First-principles data

Q: What does HSE06 give for the (010) surface of monoclinic ordered Cd0.5Hg0.5Se (space group Cm) (slab thickness = 10.8 Å)?
A: The ionisation energy is 5.96 eV.

Q: What does r2SCAN give for a film with its surfaces parallel to the (10-10) planes of magnesium zinc oxide MgZn2O3 (parent-cubic {211} orientation, thickness of about 10 Å, with replacement of the outermost zinc by tin)?
A: The ionisation energy is 5.54 eV.

Q: What does r2SCAN+rVV10 give for the (100) surface of monoclinic cesium lithium lead selenide CsLiPbSe2 (space group C2/m) (slab thickness = 7.6 Å)?
A: The ionisation energy is 4.40 eV.

Q: What does r2SCAN give for the (100) surface of monoclinic potassium thallium sulfide KTlS (space group P21/m) (slab thickness = 22.2 Å)?
A: The ionisation energy is 3.45 eV.

Q: What does HSE06+D3 give for a sheet of HfZr4Se10 (space group C2/m) (1 layer)?
A: The ionisation energy is 6.15 eV.

Task: estimate the MS1 result for P-site Te (TeP) in a sheet of RhPCl2 (site fraction 1/9) (remark: doubtful).
Answer: ionisation energy 5.72 eV

Task: estimate the HSE06 result for the (100) surface of tetragonal silver thallium iodide AgTlI2 (space group I4/mcm) (slab thickness = 4.1 Å).
Answer: ionisation energy 6.19 eV

Q: What does HSE12s give for the (101) surface of LaRhAsF (space group P4/nmm) (3.6 Å film)?
A: The ionisation energy is 3.91 eV.

Task: estimate the r2SCAN result for the (11-20) surface of hexagonal Ca3SeC3 (space group P-6m2) (slab thickness = 8.1 Å).
Answer: ionisation energy 3.18 eV

Task: estimate the LDA result for the (11-20) surface of HgZn2S2Se (space group P3m1) (6.0 Å film).
Answer: ionisation energy 6.01 eV

Task: estimate the r2SCAN result for the (11-20) surface of rhombohedral In3Al2N4As (space group R3m) (slab thickness = 7.0 Å).
Answer: ionisation energy 5.02 eV

Task: estimate the N12 result for the (110) surface of SnPtS2Te2 (space group Imm2) (10.8 Å film).
Answer: ionisation energy 4.86 eV

Task: estimate the OFR2 result for a sheet of InS (space group R-3m) (4 layers).
Answer: ionisation energy 5.87 eV

Task: estimate the HSE06 result for the (100) surface of tetragonal Rb4OBr2 (space group I4/mmm) (slab thickness = 10.8 Å).
Answer: ionisation energy 3.07 eV

Q: What does r2SCAN give for the (010) surface of orthorhombic BaHOBr (space group Pnma) (slab thickness = 4.3 Å)?
A: The ionisation energy is 6.71 eV.

Q: What does PBEsol give for the (100) surface of Cs2MoOCl5 (space group I4mm) (10.7 Å film)?
A: The ionisation energy is 5.24 eV.

Q: What does r2SCAN+rVV10 give for the (111) surface of vacancy-ordered double perovskite Rb2HfCl6 (slab thickness = 17.5 Å)?
A: The ionisation energy is 7.18 eV.

Q: What does PBEsol give for the (010) surface of monoclinic ordered Bi2Se0.5Te2.5 (space group C2/m) (slab thickness = 8.7 Å)?
A: The ionisation energy is 4.90 eV.

Task: estimate the HSE06 result for a neutral Se antisite on the S site (SeS) (site 2 of 2) in a sheet of ordered InTe0.125S0.25Se0.625 (32-atom simulation cell) (remark: doubtful).
Answer: ionisation energy 6.32 eV

Q: What does r2SCAN give for the (11-20) surface of trigonal cesium scandium cadmium bromide CsScCdBr6 (space group P312) (slab thickness = 14.0 Å)?
A: The ionisation energy is 7.13 eV.

Q: What does HSE06@PBE give for a two-dimensional structure of monoclinic hafnium tin sulfide HfSn2S6 (space group C2/m) (1 layer thick)?
A: The ionisation energy is 7.21 eV.

Q: What does r2SCAN give for the (100) surface of tetragonal beryllium zinc oxide Be3ZnO4 (space group I-42m) (slab thickness = 4.0 Å) (remark: doubtful: the cells may differ in a second way, such as a distortion that only some of them made, so their differences needn't come from the stated change)?
A: The ionisation energy is 6.70 eV.

Q: What does HSE06 give for the (100) surface of K2NiF4-type Ca2SiO4 (slab thickness = 3.6 Å)?
A: The ionisation energy is 5.30 eV.

Task: estimate the r2SCAN+D3(BJ)-ATM result for the (110) surface of Ba2CdTeO6 (space group Fm-3m) (8.8 Å film).
Answer: ionisation energy 5.90 eV